crystal & symmetry & case & functional & remark & result & observed \\
\hline
B1 InN & - & - & GGA-PBEsol & - & cell parameter a 4.648 Å; crystallographic density Dx 8.522 g/cm³; mean nearest-neighbour (NN) spacing 2.324 Å; minimum distance between any two atoms 2.324 Å & InN (P63mc): density = 6.89 g/cm³ (298 K, Archimedean displacement) \\
tetragonal ordered Zr0.75Ti0.25N & P4/mmm & at a (001) biaxial strain of +0.75% & GGA-PBE & - & electronic density of states near the Fermi level (within about 0.4 eV) 0.394 states/eV per atom & - \\
IrPt3Si4 & Pm & Sb substituting for Si (site 4 of 4), 1 in 16 & GGA-PBEsol & - & electronic density of states near the Fermi level (within about 0.4 eV) 0.250 states/eV per atom & - \\
cubic NbFeCoSi & F-43m & (110) facet, slab thickness = 6.2 Å & GGA-PBEsol & - & specific surface energy 2.18 J m-2 & - \\
C & - & arsenic at a substitutional site in a sheet, on 1 of 32 sublattice sites & HSE06 hybrid DFT & doubtful & ionisation energy 4.80 eV & - \\
hexagonal TaWS4 & P-6m2 & - & PBE+D3(BJ) & - & electronic density of states near the Fermi level (within about 0.4 eV) 0.331 states/eV per atom & - \\
trigonal Pd5NiTe6 & P-3m1 & - & GGA-PBE & - & electronic density of states near the Fermi level (within about 0.4 eV) 0.579 states/eV per atom & - \\
tetragonal Ti4NbN5 & I4/m & (100) facet, slab thickness = 13.5 Å & GGA-PBE & - & work function Φ 2.95 eV & - \\